compound & symmetry & system & theory & remark & result \\
\hline
β-Si$_{3}$N$_{4}$(0001) with 6.0 Si-H and 6.0 NH per nm² & - & etch step (*N)2(*NH)SiH + HF(g) → (*N)2(*NH)SiF + H2(g) (HF replacing H), 1.50 nm² cell & r²SCAN+rVV10 & this method missed its lab check on barriers & energy barrier from the adsorbed reactants to the transition state 1.61 eV; barrier height relative to the separated reactants 1.09 eV; ΔE‡_rev (adsorbed products → TS) 2.77 eV \\
Y,F-codoped t-Hf$_{0.5}$Zr$_{0.5}$O$_{2}$ (P42/nmc) with 12.5% Y on the cation sublattice and 6.25% F on the anion sublattice & - & stress-free, one quasi-random Hf14Zr14Y4O60F4 cell & r²SCAN+rVV10 & - & V per cation 34.04 Å^3 \\
a free-standing (100) film of 6 cation layers cut from rutile (P42/mnm) SnO2 & - & 2×1 cell, with 2 × (O replaced by 2 F) on each face per 30 Å² cell & r²SCAN+rVV10 & not checked against measurements & surface energy (mean of both faces, relative to the crystal and free HF and H2O at 0 K) -0.18 J/m²; relative energy with respect to bulk rutile (P42/mnm) and isolated HF and H$_{2}$O molecules at 0 K -56.5 meV per cation; energy of the exchange reaction between the bare film and HF, evolving H$_{2}$O, per O replaced by 2 F (negative if exothermic) -1.765 eV; magnitude of the vacuum-level offset between the two faces 0.00 eV; change in ionization potential relative to the bare film (from the bulk VBM, averaged over both surfaces) 1.45 eV \\
cubic yttrium oxide & Ia$\bar{3}$, cubic & germanium–zirconium complex (Ge$_{Y}$–Zr$_{Y}$), charge +1, spin 1/2, on the Y site with 6 O at a mean 2.28 Å and the Y site with 6 O at a mean 2.28 Å, about C1 symmetry, nucleus: Ge with 3 O at 1.84 to 1.90 Å, part of the defect and with the most spin & PBEsol on HSE06 geometries & this charge is never the stable one & C$_{Q}$(⁷³Ge) -15.1 MHz; net spin within the atom's Voronoi cell 0.427 electrons \\
Hf substituted at the Ta position in non-crystalline Ta$_{4}$N & - & mean over sites & RPBE on r²SCAN geometries & not checked against measurements; a learned potential made the glass; some hops don't start from their lowest state; sites were chosen for an easy hop of the host's atom & binding energy to a neighboring Ta vacancy (positive = attractive) 0.31 eV; E$_{m}$ into a neighbouring V_Ta 0.38 eV; relative activation energy for vacancy hopping vs Ta (barrier difference less binding) -0.73 eV \\
clean InP(110) surface & - & reaction Zn(C2H5)2(g) → ZnC2H5* + C2H5* (dissociative adsorption; ZnC2H5 goes to the P atom and C2H5 to the In atom) at two top atoms that face each other across a trough (bare In and bare P), 1.47 nm² cell & HSE06-D3(BJ)//r²SCAN+rVV10 & its k-points omit Γ, so the gap may be too wide & theoretical thin-slab band gap with surface states for the starting surface 2.37 eV; slab HOMO energy vs. vacuum before reaction -5.83 eV; lowest unoccupied eigenvalue of the slab prior to the step (E$_{vac}$ = 0) -3.46 eV; theoretical transition-state bandgap of the thin slab with surface states included 2.38 eV; theoretical band gap E$_{g}$ of the thin slab with its surface states in the product-adsorbed configuration 2.31 eV \\
Au(111) (clean surface) & - & ordered monolayer of the sulfonic acid C10H5F17O3S (R-SO3H → RSO3* + ½ H2, R = 1H,1H,2H,2H-perfluorodecyl), 2.75 molecules per nm², 1 per cell & rev-vdW-DF2 & without the herringbone reconstruction & total number of gauche linkages in the tails 0 per cell; mean number of adsorbate–substrate bonds 2 per molecule; average adsorbate–substrate bond length d(O–Au) 2.33 angstrom \\
dinickel silicide (Ni$_{2}$Si) & Pnma, orthorhombic & free-standing [001] NW (diameter 0.64 nm), 21 atoms per repeat, as Ni14Si7 & r2SCAN & magnetic here, unlike the bulk, perhaps spuriously; functionals differ widely on its moments; another spin state competes; another spin state is nearly tied, and may conduct very differently & highest atom-resolved magnetic moment 0.21 μB; lowest site magnetic moment (largest moment taken as positive) -0.16 μB; signed sum of atomic magnetic moments in the 21-atom cell 0.24 μB \\
bare β-Ga$_{2}$O$_{3}$ (010) surface & - & C atom (in C2H5; bonded to 3 H and C) of reacted ZnEt2 (split into C2H5Zn (on Ga and O) and C2H5 (on Ga)), coverage 0.73 per nm² & HSE06 ΔSCF on r²SCAN+rVV10 geometries & not checked against measurements; the surface is metastable, as it has a lower form; other products may be lower & ΔE$_{B}$(C 1s) versus C bonded to 3 H and C in ZnEt2 vapour 0.24 eV \\
reaction of H$_{3}$O⁺(aq) with the CdSe model cluster Cd(OH)(H$_{2}$O)$_{2}$-SeH that hydrolyzes the Cd–Se bond & - & 3 further explicit waters, etchant at 1 mol/L, hydrolysis & ωB97M-V/C-PCM//B3LYP-D4 & this method missed its lab check; includes the metal's uptake of water; the metal may hold too few waters & G(reactant complex) − G(separated reactants) at 25 °C -72.3 kJ/mol; free energy of the product complex with respect to the isolated reactants at 25 °C -19.2 kJ/mol \\
3C-silicon carbide & F$\bar{4}$3m, cubic & boron–hydrogen complex (B$_{C}$–H$_{i}$), 3C polytype, charge +1, spin 1/2, about C2v symmetry, nucleus: B with 1 H at 1.18 Å and 4 Si at 2.01 to 2.03 Å, part of the defect and with the most spin & HSE06 & probably depends on the cell's size; in a test radical the isotropic part was over 25% off the all-electron value & smallest-magnitude principal value of the ¹¹B hyperfine tensor -13.1 MHz; ¹¹B principal hyperfine component A$_{2}$ (intermediate in magnitude) -13.2 MHz; largest-magnitude principal value of the ¹¹B hyperfine tensor 43.5 MHz; core spin-polarisation contribution to the ¹¹B Fermi contact term -25.2 MHz \\
single Ta_ad on bare, dimerized Ge(100) (buckled, p(2×2)) & - & - & transition-state theory on HSE06//r²SCAN+rVV10 with r²SCAN+rVV10's prefactor & the same calculation in r2SCAN+rVV10 missed its lab check on barriers; it lies within the top layers, so is no ordinary adatom; the program warned about an electronic state; assumes that the spin changes freely along the path & jump rate per path along the easiest diffusion direction at 25 °C 6.2e-25 s⁻¹; jump rate per path along the easiest diffusion direction at 100 °C 1.7e-17 s⁻¹; jump rate per path along the easiest diffusion direction at 250 °C 5e-09 s⁻¹; jump rate per path along the easiest diffusion direction at 400 °C 0.00025 s⁻¹ \\
Ag(111) (clean surface) & - & ordered monolayer of the phosphonic acid C6H7O3P (R-PO(OH)2 → RPO3* + H2, R = phenyl), 4.63 molecules per nm², 2 per cell & BEEF-vdW on rev-vdW-DF2 geometries & this kind of calculation missed its lab check; such changes were mostly too negative & coating-induced work function change 0.51 eV \\
MgCp2 adsorbed on fluorinated wurtzite ZnO(10-10), with 11.9 F per nm² & - & coverage 0.75 per nm², reacted: split into MgC5H5 (on F and O) and C5H5 (on Zn), 5 Mg-C bonds opened & HSE06-D3//r²SCAN+rVV10 & not checked against measurements; the surface is metastable, as it has a lower form; other products may be lower & reactive adsorption energy E$_{ads}$ vs. gas-phase adsorbate (more negative = stronger binding) -2.43 eV \\
Y substituted at the Ta position in non-crystalline Ta$_{50}$Si$_{20}$N$_{30}$ & - & mean over sites & RPBE on r²SCAN geometries & not checked against measurements; a learned potential made the glass; sites were chosen for an easy hop of the host's atom & binding energy to a neighboring Ta vacancy (positive = attractive) 0.76 eV; E$_{m}$ into a neighbouring V_Ta 0.65 eV; relative activation energy for vacancy hopping vs Ta (barrier difference less binding) -1.72 eV \\
Zn$_{2}$SiO$_{4}$ (amorphous) & - & reaction Zn-O + CH3OH → Zn-OCH3 + H-O of one molecule with one Zn-O bond, at one 1.94 Å bond picked for a low transition state, with the attacked Zn bonded to 4 O, and the leaving O to 1 Si and 2 Zn at angles of 91° and 164° to the bond & PBE0-D3(BJ) on r²SCAN+rVV10 geometries & a learned potential made the glass; the attacked bond doesn't fully break & theoretical Γ-point band gap of the cell at the transition state 4.92 eV; theoretical E$_{g}$(Γ) of the product cell 4.93 eV \\
nickel disilicide (NiSi$_{2}$) & Fm$\bar{3}$m, cubic & randomly distributed substitutional Co on Ni sites, 12.1 per 100 lattice sites, or 36% of the Ni sites & PBEsol & - & RMS atomic displacement from lattice sites 0.03 angstrom; largest principal strain against the perfect crystal at equal volume, in any cell, uncertain by up to 2 points 0.3 % \\
gas-phase protolysis Ir(EtCp)(CO)2 + HCOOH → Ir(HCOO)(CO)2 + EtCpH & - & EtCpH: 1-ethylcyclopentadiene & ωB97X-D3(BJ) & - & molar reaction entropy Δ$_{r}$S at T = 298 K and p = 1 bar 2.4 J/(mol K); ΔZPE of reaction -1.1 kJ/mol \\
gas-phase dissociative ionization e⁻ + AlMe2(dmae) → AlMe(dmae)⁺ + CH3 + 2 e⁻ & - & dmae: 2-dimethylaminoethoxo & CCSD(T)//ωB97X-D3(BJ) & not checked against measurements & thermochemical threshold E$_{th}$(0 K) 8.60 eV \\
vacuum-separated HfO$_{2}$ (112) slab containing 8 cation planes and constructed from the tetragonal structure (space group P42/nmc) & - & indexed on a 3.6 × 3.6 × 5.2 Å cell, with 3 × (O replaced by NH) on each face per 36 Å² cell & LDA on r²SCAN+rVV10 geometries & not checked against measurements; the bare film is only metastable & substitution energy relative to the clean slab, per O replaced by NH, with NH$_{3}$ as reactant and H$_{2}$O as by-product (negative if exothermic) 0.754 eV \\
amorphous oxide of Ga and Zn in the atomic ratio 5:1 & - & H on metal at interstitial H (charge -1) & r2SCAN & such values missed their lab check, which had only other elements; a learned potential made the glass; some sites include a lasting rearrangement of the glass; most sites probably have a lower form & ²H nuclear quadrupole coupling constant C_Q (mean absolute value, 32 sites) 0.074 MHz; minimum magnitude of the ²H quadrupolar coupling constant C_Q over 32 sites 0.038 MHz; maximum magnitude of the ²H quadrupolar coupling constant C_Q over 32 sites 0.124 MHz; site-to-site variation in the absolute ²H quadrupole coupling constant C_Q (1σ, 32 sites) 0.018 MHz; site-averaged ²H quadrupolar coupling magnitude abs(C_Q) over 9 sites bonded to 1 Ga 0.076 MHz; site-averaged ²H quadrupolar coupling magnitude abs(C_Q) over 9 sites bonded to 2 Ga 0.080 MHz \\
vdW heterojunction of 1L MgCl$_{2}$ on 1L GaS with antiparallel AbbA-BaC stacking order & - & sites lettered from the bottom, anions in capitals, strained to a common lattice & r²SCAN+rVV10 & not checked against measurements & valence band maximum with respect to the top-side vacuum level, at 0.25 of the Γ→K distance -6.360 eV; VBM weight on layer 1 from the bottom 98 %; VBM weight on layer 2 from the bottom 2 %; M-valley conduction band edge E$_{c}$ relative to the vacuum level on the upper side -3.633 eV; fraction of the CBM state localized on layer 1 from the bottom 100 %; fraction of the CBM state localized on layer 2 from the bottom 0.00 % \\
tantalum carbide (TaC) & Fm$\bar{3}$m, cubic & lanthanum on the tantalum site (La$_{Ta}$), rich limits set by the pure elements or spontaneous vacancies, ignoring other compounds & PBEsol on r²SCAN geometries & not checked against measurements & dissolution energy of La from bulk La (Ta-rich) 3.31 eV; dissolution energy of La from bulk La (C-rich) 2.88 eV \\
an As vacancy with added 2 H near the interface of Al2O3 on As-terminated GaAs(001) & - & 0.7 Å into the GaAs from interface 1, the upper As-terminated (001) face of GaAs against Al2O3 & r2SCAN & one site in one model; the same calculation in HSE06 missed its lab check & (+1/-1) charge transition level above the VBM of GaAs 0.22 eV \\